First-principles data

1. YSc₂N₃ in I4/mmm, -2.25% biaxial (110) strain at constant perpendicular cell length: AM05 density of states within about 0.2 eV of the Fermi energy 0.032 states/eV per atom, E(ε) − E(0) 20.10 meV per atom, mean in-plane stress σ∥ (positive = tensile) -12.22 GPa
2. BaMg₂Pb₂ in P4/nmm: PBEsol (remark: doubtful) density of states within about 0.2 eV of the Fermi energy 0.235 states/eV per atom
3. IrCoNi₂Si₄ in Pm, (001) plane strained biaxially by -3%: PBEsol density of states within about 0.2 eV of the Fermi energy 0.344 states/eV per atom, E(ε) − E(0) 24.71 meV per atom, mean in-plane stress σ∥ (positive = tensile) -10.78 GPa
4. Ru₃Co₂Ni in P3̄m1: revPBE density of states within about 0.2 eV of the Fermi energy 1.288 states/eV per atom, spin polarization near the Fermi level -5.69 %, largest local magnetic moment (spin contribution) 1.035 Bohr magnetons
5. HfZrCrN₃ in I4mm: r2SCAN density of states within about 0.2 eV of the Fermi energy 0.262 states/eV per atom, spin polarization near the Fermi level 5.99 %, largest local magnetic moment (spin contribution) 3.038 Bohr magnetons
6. FeCo₂ in R3m, (101̄0) plane strained biaxially by +1.5%: PBEsol density of states within about 0.2 eV of the Fermi energy 1.049 states/eV per atom, largest local magnetic moment (spin contribution) 2.741 Bohr magnetons, mean in-plane stress σ∥ (positive = tensile) 4.806 GPa
7. Ge₂SiC in Pmm2: r2SCAN density of states within about 0.2 eV of the Fermi energy 0.202 states/eV per atom, ⟨vF⟩ 9.549 10⁵ m/s
8. D022 VPd3 in I4/mmm, on the lattice of TaPd3: WC density of states within about 0.2 eV of the Fermi energy 0.873 states/eV per atom, ⟨vF⟩ 2.885 10⁵ m/s, spin polarization near the Fermi level 35.81 %, largest local magnetic moment (spin contribution) 0.666 Bohr magnetons
9. SrMoN₂ in P4/nmm, at a pressure of 20 GPa: PBEsol density of states within about 0.2 eV of the Fermi energy 0.621 states/eV per atom, spin polarization near the Fermi level 8.86 %
10. NaLiMn₂S₄ in Pmm2, (001) plane strained biaxially by +0.5%: PBE (remark: not the ground state) density of states within about 0.2 eV of the Fermi energy 0.432 states/eV per atom, largest local magnetic moment (spin contribution) 3.758 Bohr magnetons, E(ε) − E(0) 0.060 meV per atom, mean in-plane stress σ∥ (positive = tensile) 0.408 GPa
11. Sn₂SSe₃ in P3m1: r2SCAN+rVV10 density of states within about 0.2 eV of the Fermi energy 0.347 states/eV per atom
12. Pb₂TiTaO₆ in P4/mmm: PBE+U density of states within about 0.2 eV of the Fermi energy 0.334 states/eV per atom